Q: What does r2SCAN meta-GGA give for scandium zirconate (space group No. 2)?
A: The lattice thermal conductivity along a at 300 K by the Boltzmann equation in r2SCAN is 4.01 W/(m K), the lattice thermal conductivity along b at 300 K by the Boltzmann equation in r2SCAN is 4.00 W/(m K), the lattice thermal conductivity along c at 300 K by the Boltzmann equation in r2SCAN is 3.75 W/(m K), the free path beyond which half of the heat is carried at 300 K by the Boltzmann equation in r2SCAN is 27.4 nm, the mean lattice thermal conductivity with one isotope of each element at 300 K by the Boltzmann equation in r2SCAN is 4.03 W/(m K) and the share of the heat-carrying phonons' scattering that is by four-phonon collisions at 300 K by the Boltzmann equation in r2SCAN is 15.1 %.

Task: estimate the r2SCAN meta-GGA result for Zn₃BeO₄ (space group No. 121).
Answer: lattice thermal conductivity along a at 300 K by the Boltzmann equation in r2SCAN 23.68 W/(m K), lattice thermal conductivity along b at 300 K by the Boltzmann equation in r2SCAN 23.68 W/(m K), lattice thermal conductivity along c at 300 K by the Boltzmann equation in r2SCAN 21.60 W/(m K), free path beyond which half of the heat is carried at 300 K by the Boltzmann equation in r2SCAN 119.1 nm, mean lattice thermal conductivity with one isotope of each element at 300 K by the Boltzmann equation in r2SCAN 24.75 W/(m K) and share of the heat-carrying phonons' scattering that is by four-phonon collisions at 300 K by the Boltzmann equation in r2SCAN 6.5 %

Task: estimate the r2SCAN+rVV10 result for Sr₂In₂S₅ (space group No. 164).
Answer: lattice thermal conductivity along a at 300 K by the Boltzmann equation in r2SCAN 7.20 W/(m K), lattice thermal conductivity along b at 300 K by the Boltzmann equation in r2SCAN 7.20 W/(m K), lattice thermal conductivity along c at 300 K by the Boltzmann equation in r2SCAN 1.69 W/(m K), free path beyond which half of the heat is carried at 300 K by the Boltzmann equation in r2SCAN 28.6 nm, mean lattice thermal conductivity with one isotope of each element at 300 K by the Boltzmann equation in r2SCAN 5.39 W/(m K) and share of the heat-carrying phonons' scattering that is by four-phonon collisions at 300 K by the Boltzmann equation in r2SCAN 11.2 %

Task: estimate the r2SCAN+rVV10 result for CdZnGe2As4 (space group I-4).
Answer: lattice thermal conductivity along a at 300 K by the Boltzmann equation in r2SCAN 9.93 W/(m K), lattice thermal conductivity along b at 300 K by the Boltzmann equation in r2SCAN 9.93 W/(m K), lattice thermal conductivity along c at 300 K by the Boltzmann equation in r2SCAN 10.10 W/(m K), free path beyond which half of the heat is carried at 300 K by the Boltzmann equation in r2SCAN 224.2 nm, mean lattice thermal conductivity with one isotope of each element at 300 K by the Boltzmann equation in r2SCAN 10.16 W/(m K) and share of the heat-carrying phonons' scattering that is by four-phonon collisions at 300 K by the Boltzmann equation in r2SCAN 11.0 %